First-principles data

| Formula | Symmetry | System | Functional | Result |
|---|---|---|---|---|
| O6 Sn1 Sr2 Ti1 | P4/mmm, no. 123 | - | RPBE | formation energy per atom -2.62 eV atom⁻¹ |
| Ti2WMoAl12 | I4/mmm | at 6 GPa | LAK | DOS within ~0.4 eV of E_F 0.220 states/eV per atom |